Calculated properties

## Ge3Si13 (Cm), neutral Ge vacancy (next to 3 Ge and 1 Si), 32-atom cell
GGA-PBEsol results
theoretical occupied-unoccupied gap: 0.000 eV

## InGaSSe (R3m, no. 160), two-dimensional crystal, layer count 1
PBE+D3(BJ) results
CBM depth below vacuum: 4.49 eV

## tetragonal LaC$_{2}$ (110) surface (I4/mmm, no. 139), d$_{slab}$ = 11.2 Å
PET-OMat-S (machine-learned potential) results
surface energy per unit area: 0.50 J/m²

## MoNbTe$_{4}$ (P$\bar{6}$m2, no. 187), substitutional vanadium on the molybdenum site, substitution level 1/4
rev-vdW-DF2 results
remark: doubtful
density of states within about 0.4 eV of the Fermi energy: 0.578 states/eV per atom

## SnGe (F$\bar{4}$3m, no. 216)
r²SCAN results
remark: doubtful: it includes the strain energy of another functional's geometry
enthalpy of formation: 0.04 eV atom⁻¹

## bcc Li
PBE+D3(BJ) results
density of states within about 0.4 eV of the Fermi energy: 0.472 states/eV per atom
G$_{Hill}$: 4.37 GPa
E$_{VRH}$: 12.00 GPa
stiffness matrix element C11: 16.44 GPa
stiffness matrix element C12: 15.20 GPa
stiffness matrix element C44: 11.77 GPa
measured: shear modulus = 4.24 GPa, Young's modulus = 11.5 GPa (bcc), C11 = 13.5 GPa (bcc, 298 K), C12 = 11.4 GPa (bcc, 298 K), C44 = 10.8 GPa (bcc, single crystal, 78 K, adiabatic)

## GaAlNAs (P3m1, no. 156), neutral interstitial aluminum (Al$_{i}$), 36-atom supercell
optB88-vdW results
density of states within about 0.4 eV of the Fermi energy: 0.148 states/eV per atom

## PtCuAl$_{4}$ (I422, no. 97)
EAM (force field) results
volume: 16.2 Å^3/atom

## NaAgBi2O6 (R3)
SevenNet-l3i5 (machine-learned potential) results
enthalpy of formation: -0.88 eV atom⁻¹

## Hf2TaNbTe8 (C2/m)
MS2 results
density of states within about 0.4 eV of the Fermi energy: 0.517 states/eV per atom

## MoTa$_{2}$VO$_{8}$ (Cm, no. 8)
GGA-PBE results
D$_{calc}$: 6.662 g/cm^3
average nearest-neighbor distance: 1.927 Å
a: 12.27 Å
lattice constant b: 4.011 Å
lattice parameter c: 6.729 Å
conventional unit cell angle β: 106.5 deg

## InGa$_{2}$N$_{3}$ (P3m1, no. 156)
PW91 results
theoretical largest energy gap near the Fermi level: 0.693 eV
theoretical occupied-unoccupied gap: 0.693 eV

## Hf3CN2 (Immm), (010) surface, 4.6 Å film
revPBE results
WF: 2.65 eV

## Si$_{4}$Ge$_{3}$Sn (P3m1, no. 156)
PET-MAD-S 1.6 (machine-learned potential) results
enthalpy of formation: 0.07 eV atom⁻¹

## CdZnTe$_{2}$ (11$\bar{2}$0) surface (R3m, no. 160), d$_{slab}$ = 6.6 Å
PBEsol+D3(BJ) results
remark: doubtful: it includes the strain energy of another functional's geometry
surface energy per unit area: 0.56 J/m²

## SnC$_{3}$Si$_{12}$ (P3m1, no. 156)
GGA-PBE results
D$_{calc}$: 2.972 g/cm^3
average nearest-neighbor distance: 2.114 Å
a: 7.266 Å
lattice parameter c: 6.010 Å
average distance from Sn to its 4 nearest neighbors: 2.535 Å
average distance from C to its 4 nearest neighbors: 2.046 Å

## LaTaO4 (C2/c), neutral La vacancy, 24-atom cell, from the pure elements
GGA-PBEsol results
formation energy: 14.35 eV

## Cs$_{2}$AgAuI$_{3}$Cl$_{3}$ (Fmm2, no. 42)
MACE-MPA-0+D3(BJ) (machine-learned potential) results
remark: doubtful: the cell and its end members may not have kept one structure
ΔH$_{mix}$ relative to Cs$_{2}$Au$_{2}$I$_{3}$Cl$_{3}$ (Fmm2) and Cs$_{2}$Ag$_{2}$I$_{3}$Cl$_{3}$ (Fmm2): 5.899 meV/atom

## Ba$_{2}$TiNbO$_{6}$ (P4/mmm, no. 123)
r²SCAN results
D$_{calc}$: 6.389 g/cm^3
average nearest-neighbor distance: 2.192 Å
a: 5.723 Å
lattice parameter c: 4.058 Å
average distance from Ba to its 12 nearest neighbors: 2.864 Å

## Th$_{3}$Rh$_{3}$AlGa$_{2}$ (Amm2, no. 38)
r²SCAN results
enthalpy of formation: -0.96 eV atom⁻¹

## SnC (10$\bar{1}$0) surface (P6$_{3}$mc, no. 186), d$_{slab}$ = 12.3 Å, hydrogen termination
vdW-DF-C09 results
ionization potential (IP): 4.46 eV

## ScInGa$_{2}$O$_{6}$ (P$\bar{3}$m1, no. 164)
GGA-PBEsol results
theoretical largest energy gap near the Fermi level: 2.103 eV
theoretical occupied-unoccupied gap: 2.103 eV

## CsZnBP2O8 (P-1), As substituting for P (site 2 of 2), 1 in 4
PW91 results
theoretical largest energy gap near the Fermi level: 4.630 eV
theoretical occupied-unoccupied gap: 4.630 eV

## stishovite (SiO$_{2}$), (001) slab, d$_{slab}$ = 5.4 Å
GGA-PBE results
ionization potential (IP): 8.01 eV
measured: SiO2 (amorphous): ionisation energy = 9.4 eV